{"compound": "Rh2PtGe4", "space_group": "C2/m", "method": "r²SCAN", "46 component of the elastic stiffness tensor in Voigt notation [GPa]": 8.4}
{"compound": "HfTaMnRu", "space_group": "P4mm", "method": "r²SCAN", "unscreened Drude plasma energy [eV]": 3.60, "minimum principal-axis bare plasma energy ħω_p,min [eV]": 3.21, "energy of the lowest plasmon mode [eV]": 15.81, "opaque-surface solar absorptance α_sol [%]": 46, "visible light transmission (VLT) through a 10 nm film [%]": 15, "hyperbolic spectral bandwidth Δ(ħω) [eV]": 0.00}
{"compound": "Zr2NiPt", "space_group": "P2_1/m, monoclinic", "method": "r²SCAN", "K0 [GPa]": 162}
{"compound": "ordered Sr0.5Ca0.5Y2S4", "space_group": "R3m, rhombohedral", "method": "r²SCAN+rVV10", "bulk-to-shear modulus ratio": 4.03, "speed of longitudinal sound waves [km/s]": 5.05, "vt [km/s]": 2.18, "average sound velocity [km/s]": 2.46, "θ_Debye [K]": 243, "lower limit of lattice thermal conductivity [W/mK]": 0.58}